{"compound": "Sc2NiAl", "space_group": "P4/mmm, no. 123", "method": "PBEsol+DMFT", "largest persistent d-electron local moment in the paramagnet [μ_B]": 0.088, "largest instantaneous d-electron local moment [μ_B]": 1.028, "quasiparticle mass enhancement": 1.128}
{"compound": "Sr2TaRuO6", "space_group": "Fm-3m, no. 225", "method": "PBEsol+DMFT", "largest persistent d-electron local moment in the paramagnet [μ_B]": 0.860, "largest instantaneous d-electron local moment [μ_B]": 1.375}
{"compound": "TaMn4Zn", "space_group": "F-43m, no. 216", "method": "PBEsol+DMFT", "largest persistent d-electron local moment in the paramagnet [μ_B]": 0.632, "largest instantaneous d-electron local moment [μ_B]": 2.073}
{"compound": "VAu3", "space_group": "I4/mmm, no. 139", "method": "PBEsol+DMFT", "largest persistent d-electron local moment in the paramagnet [μ_B]": 3.039, "largest instantaneous d-electron local moment [μ_B]": 3.276}
{"compound": "CdNiF4", "space_group": "Cmmm", "system": "(010) surface, 10.4 Å film", "method": "PBEsol+DMFT", "largest persistent d-electron local moment in the paramagnet [μ_B]": 1.939, "largest instantaneous d-electron local moment [μ_B]": 1.955}
{"compound": "ZrNi2Te3", "space_group": "P21/m, no. 11", "method": "PBEsol+DMFT", "largest persistent d-electron local moment in the paramagnet [μ_B]": 0.220, "largest instantaneous d-electron local moment [μ_B]": 1.012, "quasiparticle mass enhancement": 1.404}
{"compound": "NbO", "space_group": "Pm-3m", "system": "Rh substituting for Nb, 1 in 12", "method": "PBEsol+DMFT", "largest persistent d-electron local moment in the paramagnet [μ_B]": 0.924, "largest instantaneous d-electron local moment [μ_B]": 1.582}
{"compound": "Fe4Al3Si", "space_group": "P4/mmm, no. 123", "method": "PBEsol+DMFT", "largest persistent d-electron local moment in the paramagnet [μ_B]": 0.530, "largest instantaneous d-electron local moment [μ_B]": 1.695}
{"compound": "Ba2SrCr2O8", "space_group": "R3m, no. 160", "system": "neutral chromium vacancy (site 2 of 2), cell size N_atoms = 26", "method": "PBEsol+DMFT", "largest persistent d-electron local moment in the paramagnet [μ_B]": 1.628, "largest instantaneous d-electron local moment [μ_B]": 2.153}
{"compound": "CrAl7", "space_group": "Fm-3m, no. 225", "system": "neutral aluminum-on-chromium antisite defect, cell size N_atoms = 32", "method": "PBEsol+DMFT", "largest persistent d-electron local moment in the paramagnet [μ_B]": 2.961, "largest instantaneous d-electron local moment [μ_B]": 3.333}
{"compound": "NbGa11Se18", "space_group": "P1, no. 1", "method": "PBEsol+DMFT", "largest persistent d-electron local moment in the paramagnet [μ_B]": 1.757, "largest instantaneous d-electron local moment [μ_B]": 2.192}
{"compound": "SrRu2O6", "space_group": "P-31m, no. 162", "method": "PBEsol+DMFT", "largest persistent d-electron local moment in the paramagnet [μ_B]": 0.834, "largest instantaneous d-electron local moment [μ_B]": 1.869}
{"compound": "manganese mononitride", "space_group": "I4/m, no. 87", "system": "(110) face, 15.8 Å thick film", "method": "PBEsol+DMFT", "largest persistent d-electron local moment in the paramagnet [μ_B]": 0.997, "largest instantaneous d-electron local moment [μ_B]": 2.243, "quasiparticle mass enhancement": 1.788}
{"compound": "Mn3Ge", "space_group": "P63/mmc", "system": "(10-11) surface, 9.0 Å film", "method": "PBEsol+DMFT", "largest persistent d-electron local moment in the paramagnet [μ_B]": 3.103, "largest instantaneous d-electron local moment [μ_B]": 3.365}
{"compound": "Mo7CrN8", "space_group": "P3m1, no. 156", "system": "indium substituting for molybdenum (site 3 of 3), 1/14 substitution", "method": "PBEsol+DMFT", "largest persistent d-electron local moment in the paramagnet [μ_B]": 0.806, "largest instantaneous d-electron local moment [μ_B]": 2.037}
{"compound": "Cu4MnSe4", "space_group": "I-42m", "system": "(001) surface, 22.2 Å film", "method": "PBEsol+DMFT", "largest persistent d-electron local moment in the paramagnet [μ_B]": 3.796, "largest instantaneous d-electron local moment [μ_B]": 3.934}
{"compound": "LaRh2Si2", "space_group": "I4/mmm, no. 139", "system": "(100) face, 8.2 Å thick film", "method": "PBEsol+DMFT", "largest persistent d-electron local moment in the paramagnet [μ_B]": 0.060, "largest instantaneous d-electron local moment [μ_B]": 1.173, "quasiparticle mass enhancement": 1.035}
{"compound": "hcp iron", "space_group": "P63/mmc, no. 194", "method": "PBEsol+DMFT", "largest persistent d-electron local moment in the paramagnet [μ_B]": 0.318, "largest instantaneous d-electron local moment [μ_B]": 1.850}
{"compound": "NbAs2", "space_group": "C2/m", "system": "Cr substituting for Nb, 10% Cr", "method": "PBEsol+DMFT", "largest persistent d-electron local moment in the paramagnet [μ_B]": 0.762, "largest instantaneous d-electron local moment [μ_B]": 2.223}
{"compound": "NiIn4Ag", "space_group": "P4/mmm, no. 123", "method": "PBEsol+DMFT", "largest persistent d-electron local moment in the paramagnet [μ_B]": 0.045, "largest instantaneous d-electron local moment [μ_B]": 0.923, "quasiparticle mass enhancement": 1.100}
{"compound": "PdNi5", "space_group": "P-3m1, no. 164", "method": "PBEsol+DMFT", "largest persistent d-electron local moment in the paramagnet [μ_B]": 0.443, "largest instantaneous d-electron local moment [μ_B]": 1.049, "quasiparticle mass enhancement": 2.534}
{"compound": "TiMnIrZn", "system": "thin (110)-oriented layer, approximately 8 Å thick, with Zr on the outermost Ti sites", "method": "PBEsol+DMFT", "largest persistent d-electron local moment in the paramagnet [μ_B]": 3.185, "largest instantaneous d-electron local moment [μ_B]": 3.398}
{"compound": "Mn3SnGe2", "space_group": "P6/mmm", "method": "PBEsol+DMFT", "largest persistent d-electron local moment in the paramagnet [μ_B]": 2.023, "largest instantaneous d-electron local moment [μ_B]": 2.662}
{"compound": "vanadium aluminum carbide MAX phase", "system": "copper substituting for aluminum, 25% Cu doping", "method": "PBEsol+DMFT", "largest persistent d-electron local moment in the paramagnet [μ_B]": 0.196, "largest instantaneous d-electron local moment [μ_B]": 1.801}